Simulation summary

SevenNet-l3i5 (machine-learned potential) run on Li2VCoP2 [P-4m2] finished: Γ-point frequency of the computational cell's topmost phonon branch = 401.8 cm-1
LDA run on Cd4SeS2Te [Pmm2] finished: Γ-point frequency of the computational cell's topmost phonon branch = 284.7 cm-1, energy of mixing ΔE_mix (reference states: Cd4Se3Te and Cd4S3Te, both in space group Pmm2) = 5.369 meV atom⁻¹
PET-OMat-S (machine-learned potential) run on Pb2Pt2S3Se5, sheet finished: Γ-point frequency of the computational cell's topmost phonon branch = 307.4 cm-1
PBE run on SrH2 (strontium hydride) [Fm-3m] finished: Γ-point frequency of the computational cell's topmost phonon branch = 999.9 cm-1
PBE run on HfZrSn2O8 [I-4] finished: Γ-point frequency of the computational cell's topmost phonon branch = 690.2 cm-1
PBE run on ordered Hf0.5Ti0.5O2 [I-4m2] finished: Γ-point frequency of the computational cell's topmost phonon branch = 833.0 cm-1
MACE-MPA-0 (machine-learned potential) run on Ti2CO6 [C222] finished: Γ-point frequency of the computational cell's topmost phonon branch = 991.0 cm-1
PET-OMAD-S+D3(BJ) (machine-learned potential) run on ScAlTaVO8 [I-4] finished: Γ-point frequency of the computational cell's topmost phonon branch = 808.6 cm-1
PET-MAD-S 1.6 (machine-learned potential) run on CsNaK2Cl4 [Amm2] finished: Γ-point frequency of the computational cell's topmost phonon branch = 229.9 cm-1
r2SCAN run on InGaS2, sheet finished: Γ-point frequency of the computational cell's topmost phonon branch = 348.4 cm-1, mixing enthalpy ΔH_mix with respect to GaS and InS in the same 2D structure = 15.41 meV atom⁻¹
PET-OMAD-S (machine-learned potential) run on YGa2AlN4 [P2/m] finished: Γ-point frequency of the computational cell's topmost phonon branch = 685.7 cm-1
PBE run on Si3GeN4O2 [P1] finished: Γ-point frequency of the computational cell's topmost phonon branch = 1021 cm-1, energy of mixing ΔE_mix (reference states: Ge2N2O and Si2N2O, both in space group Imm2) = 7.838 meV atom⁻¹
LDA run on WZ aluminum arsenide finished: Γ-point frequency of the computational cell's topmost phonon branch = 364.2 cm-1
SevenNet-0 (machine-learned potential) run on Li4TaBiNb2O12 [C2] finished: Γ-point frequency of the computational cell's topmost phonon branch = 716.4 cm-1
PET-OMat-S (machine-learned potential) run on PtSe2, sheet finished: Γ-point frequency of the computational cell's topmost phonon branch = 221.4 cm-1
LDA run on CsRbCl2 [P4/mmm] finished: Γ-point frequency of the computational cell's topmost phonon branch = 156.1 cm-1, energy of mixing ΔE_mix (reference states: RbCl and CsCl, both in space group Pm-3m) = 12.45 meV atom⁻¹